Calculated properties

amorphous In-Ga oxide (In:Ga = 1:2), Ga atom (bonded to 5 O; to 6 O without the defect; 3.03 Å from the defect) at interstitial H (charge -1; as a hydroxyl; nearest metals Ga at 2.4 Å, In at 2.5 Å, In at 2.8 Å, Ga at 2.9 Å and Ga at 3.0 Å) by r2SCAN (remark: such values missed their lab check; a learned potential made the glass; it may ionize in a larger cell; metals trap two of the electrons, and in HSE06 such forms are almost never as stable as charge +1) → ⁷¹Ga quadrupolar coupling constant C_Q 17.9 MHz, quadrupolar asymmetry 0.64
amorphous InGaZnO4 with a low mass density of 5.24 g cm⁻³, Ga atom (bonded to 4 O; 3.73 Å from the defect) at an O vacancy holding one H (charge -1; as H on metal; the missing O was bonded to 2 In and 2 Zn; nearest metals In at 1.5 Å, In at 2.1 Å, Zn at 2.5 Å, Zn at 2.6 Å and Ga at 3.9 Å) by HSE06 on r²SCAN geometries (remark: such values missed their lab check; a learned potential made the glass; metals trap two of the electrons, and in HSE06 such forms are almost never as stable as charge +1) → ⁷¹Ga quadrupolar coupling constant C_Q 14.7 MHz
amorphous InGaZnO_x (In/Ga/Zn molar ratio 2/2/1), Ga atom (bonded to 4 O at 1.85 to 1.87 Å), defect-free quenched configuration #6 by HSE06 on r²SCAN geometries (remark: such values missed their lab check; a learned potential made the glass) → ⁷¹Ga quadrupolar coupling constant C_Q 17.8 MHz
amorphous InGaZnO_x (In/Ga/Zn molar ratio 2/1/2), Ga atom (bonded to 4 O; 3.35 Å from the defect) at interstitial H (charge -1; as H on metal; nearest metals Zn at 1.6 Å, Zn at 1.7 Å, Ga at 2.8 Å, Zn at 3.3 Å and Ga at 3.3 Å) by HSE06 on r²SCAN geometries (remark: such values missed their lab check; a learned potential made the glass; usually not the lowest form at this charge; the sign means little, as η is near 1) → ⁷¹Ga quadrupolar coupling constant C_Q -12.6 MHz
am-Ga2O3, Ga atom (bonded to 5 O; 2.69 Å from the defect) at interstitial H (charge +1; as a hydroxyl; nearest metals Ga at 2.3 Å, Ga at 2.4 Å, Ga at 2.5 Å, Ga at 2.7 Å and Ga at 3.1 Å) by HSE06 on r²SCAN geometries (remark: such values missed their lab check; a learned potential made the glass) → ⁷¹Ga quadrupolar coupling constant C_Q -17.6 MHz
a-GaZnO (Ga:Zn = 1:1), Ga atom (bonded to 5 O; 2.35 Å from the defect) at interstitial H (charge +1; as a hydroxyl; nearest metals Ga at 2.3 Å, Zn at 2.3 Å, Ga at 2.4 Å, Ga at 2.6 Å and Zn at 2.8 Å) by r2SCAN (remark: such values missed their lab check; a learned potential made the glass) → ⁷¹Ga quadrupolar coupling constant C_Q 11.5 MHz, quadrupolar asymmetry 0.42
a-InGaO (In:Ga = 3:1), Ga atom (bonded to 4 O; 2.78 Å from the defect) at interstitial H (charge -1; as H on metal; nearest metals In at 1.8 Å, In at 2.0 Å, Ga at 2.8 Å, In at 3.0 Å and Ga at 3.1 Å) by HSE06 on r²SCAN geometries (remark: such values missed their lab check; a learned potential made the glass; usually not the lowest form at this charge; the sign means little, as η is near 1) → ⁷¹Ga quadrupolar coupling constant C_Q 19.9 MHz
amorphous In-Ga-Zn oxide (In:Ga:Zn = 1:4:1), Ga atom (bonded to 4 O; 2.55 Å from the defect) at interstitial H (charge -1; as a hydroxyl; nearest metals Ga at 2.4 Å, In at 2.4 Å, Ga at 2.6 Å, Ga at 2.7 Å and Ga at 3.3 Å) by LAK on r²SCAN geometries (remark: such values missed their lab check; a learned potential made the glass; metals trap two of the electrons, and in HSE06 such forms are almost never as stable as charge +1; includes a lasting rearrangement of the glass) → ⁷¹Ga quadrupolar coupling constant C_Q -20.7 MHz
a-GaZnO (Ga:Zn = 5:1), Ga atom (bonded to 4 O; 2.47 Å from the defect) at an O vacancy holding two H (charge +2; as one H on metal and a hydroxyl; the missing O was bonded to 3 Ga; nearest metals Ga at 1.8 Å, Ga at 1.9 Å, Ga at 2.2 Å, Ga at 3.4 Å and Ga at 3.7 Å) by LAK on r²SCAN geometries (remark: such values missed their lab check; a learned potential made the glass) → ⁷¹Ga quadrupolar coupling constant C_Q -18.8 MHz
a-InGaO (In:Ga = 1:1), Ga atom (bonded to 4 O; 2.77 Å from the defect) at interstitial H (charge -1; as a hydroxyl; nearest metals In at 2.6 Å, In at 2.7 Å, Ga at 2.8 Å, In at 2.8 Å and In at 3.0 Å) by LAK on r²SCAN geometries (remark: such values missed their lab check; a learned potential made the glass; the structure isn't a minimum in HSE06; metals trap two of the electrons, and in HSE06 such forms are almost never as stable as charge +1; includes a lasting rearrangement of the glass) → ⁷¹Ga quadrupolar coupling constant C_Q 12.5 MHz
amorphous InGaZnO_x (In/Ga/Zn molar ratio 2/3/1), Ga atom (bonded to 4 O at 1.79 to 1.98 Å), defect-free quenched configuration #1 by r2SCAN (remark: such values missed their lab check; a learned potential made the glass) → ⁷¹Ga quadrupolar coupling constant C_Q -31.0 MHz, quadrupolar asymmetry 0.43
amorphous InGaZnO_x (In/Ga/Zn molar ratio 1/3/2), Ga atom (bonded to 4 O at 1.82 to 1.92 Å), defect-free quenched configuration #2 by HSE06 on r²SCAN geometries (remark: such values missed their lab check; a learned potential made the glass) → ⁷¹Ga quadrupolar coupling constant C_Q -10.9 MHz
amorphous In-Ga-Zn oxide (In:Ga:Zn = 1:3:6), Ga atom (bonded to 4 O at 1.81 to 1.90 Å), defect-free, quenched sample 1 by LAK on r²SCAN geometries (remark: such values missed their lab check; a learned potential made the glass) → ⁷¹Ga quadrupolar coupling constant C_Q -19.0 MHz
amorphous InGaZnO_x (In/Ga/Zn molar ratio 1/1/2), Ga atom (bonded to 5 O at 1.88 to 2.15 Å), defect-free quenched configuration #3 by HSE06 on r²SCAN geometries (remark: such values missed their lab check; a learned potential made the glass) → ⁷¹Ga quadrupolar coupling constant C_Q -27.7 MHz
amorphous InGaZnO_x (In/Ga/Zn molar ratio 4/2/3), Ga atom (bonded to 5 O; 3.82 Å from the defect) at an O vacancy holding two H (charge +2; as one H on metal and a hydroxyl; the missing O was bonded to 3 In and 1 Zn; nearest metals In at 2.0 Å, Zn at 2.1 Å, In at 2.3 Å, In at 2.7 Å and Ga at 3.1 Å) by LAK on r²SCAN geometries (remark: such values missed their lab check; a learned potential made the glass) → ⁷¹Ga quadrupolar coupling constant C_Q 7.2 MHz
amorphous Ga-Zn oxide (Ga:Zn = 1:2), Ga atom (bonded to 4 O; 2.62 Å from the defect) at interstitial H (charge -1; as a hydroxyl; nearest metals Zn at 2.3 Å, Zn at 2.4 Å, Ga at 2.6 Å, Ga at 2.6 Å and Ga at 2.9 Å) by HSE06 on r²SCAN geometries (remark: such values missed their lab check; a learned potential made the glass; metals trap two of the electrons, and in HSE06 such forms are almost never as stable as charge +1) → ⁷¹Ga quadrupolar coupling constant C_Q -10.5 MHz
amorphous Ga-Zn oxide (Ga:Zn = 2:1), Ga atom (bonded to 4 O; 3.69 Å from the defect) at an O vacancy holding one H (charge +1; as H on metal; the missing O was bonded to 3 Ga; nearest metals Ga at 1.8 Å, Ga at 2.0 Å, Ga at 2.3 Å, Ga at 3.3 Å and Zn at 3.4 Å) by HSE06 on r²SCAN geometries (remark: such values missed their lab check; a learned potential made the glass) → ⁷¹Ga quadrupolar coupling constant C_Q -11.0 MHz
amorphous InGaZnO_x (In/Ga/Zn molar ratio 1/2/1), Ga atom (bonded to 4 O; 3.90 Å from the defect) at an O vacancy (charge +2; the missing O was bonded to 2 Ga and 1 Zn; nearest metals Zn at 2.2 Å, Ga at 2.3 Å, Ga at 2.3 Å, Ga at 3.0 Å and Ga at 3.2 Å) by HSE06 on r²SCAN geometries (remark: such values missed their lab check; a learned potential made the glass) → ⁷¹Ga quadrupolar coupling constant C_Q 20.7 MHz
amorphous InGaZnO_x (In/Ga/Zn molar ratio 3/1/1), Ga atom (bonded to 4 O and 1 H; to 4 O without the defect; 1.83 Å from the defect) at an O vacancy holding two H (charge 0; as two H on metals; the missing O was bonded to 1 In and 3 Zn; nearest metals Zn at 1.9 Å, Zn at 2.1 Å, In at 2.1 Å, Zn at 2.8 Å and Zn at 3.3 Å) by r2SCAN (remark: such values missed their lab check; a learned potential made the glass) → ⁷¹Ga quadrupolar coupling constant C_Q -22.4 MHz, quadrupolar asymmetry 0.35
amorphous In-Ga oxide (In:Ga = 1:5), Ga atom (bonded to 5 O at 1.84 to 2.17 Å), defect-free, quenched sample 1 by r2SCAN (remark: such values missed their lab check; a learned potential made the glass; the sign means little, as η is near 1) → ⁷¹Ga quadrupolar coupling constant C_Q -24.7 MHz, quadrupolar asymmetry 0.90